[r2SCAN+rVV10] fcc Rh(100) on cubic BaO(100): shortest interatomic distance across the interface = 2.22 Å, interface dipole = 3.53 eV
[r2SCAN] Mg5Ni9P7 (P-6): heat of formation = -0.6 eV per atom
[r2SCAN+rVV10] Pmmn TaNi3(001) on Fm-3m Cu(100), fit 3: W_sep = 3.86 J/m², shortest interatomic distance across the interface = 2.37 Å, contact potential difference = 0.311 eV
[r2SCAN+rVV10] palmierite-type Ba3V2O8(0001) on trigonal SrMg2As2(0001): W_sep = 0.648 J/m², shortest interatomic distance across the interface = 2.00 Å, interface dipole = -2.34 eV
[r2SCAN+rVV10] cubic TiN(100) on half-Heusler ZrCoBi(110): shortest interatomic distance across the interface = 2.17 Å, interface dipole = -0.928 eV
[r2SCAN+rVV10 with HSE06 band edges] tetragonal Pb2ZrTiO6(100) [perovskite (110)] deposited on cubic GeTe(110), fit 2: barrier height for holes going from Pb2ZrTiO6 to GeTe = -2.98 eV
[r2SCAN+rVV10 with HSE06 band edges] Fm-3m LiF(100) on Fm-3m MgSe(100): barrier height for holes going from LiF to MgSe = -5.64 eV, barrier height for electrons going from MgSe to LiF = 3.67 eV
[r2SCAN+rVV10 with HSE06 band edges] cubic Ge(100) deposited on cubic AlSb(100): barrier height for holes going from Ge to AlSb = 0.696 eV, barrier height for electrons going from AlSb to Ge = -0.187 eV
[r2SCAN+rVV10] SiC(110) (F-43m) on tetragonal Ga2AsP(112) [zincblende (110)]: W_sep = 2.13 J/m², shortest interatomic distance across the interface = 1.92 Å, interface dipole = 0.210 eV
[r2SCAN+rVV10 with HSE06 band edges] tetragonal Ba2ZrO4(001) deposited on orthorhombic Sr3P4(010), fit 2: barrier height for holes going from Ba2ZrO4 to Sr3P4 = -1.86 eV, barrier height for electrons going from Sr3P4 to Ba2ZrO4 = 1.25 eV
[r2SCAN+rVV10 with HSE06 band edges] cubic BaTe(100) deposited on SiO2(001) (P41212): barrier height for holes going from BaTe to SiO2 = 4.05 eV, barrier height for electrons going from SiO2 to BaTe = -1.47 eV
[r2SCAN+rVV10 with HSE06 band edges] orthorhombic Ni2Ge(001) on rhombohedral YOF(01-12), fit 2 (remark: this method failed a lab check: a barrier's change between two metals on one substrate): Schottky barrier to the conduction band = 2.96 eV, Schottky barrier to the valence band = 3.70 eV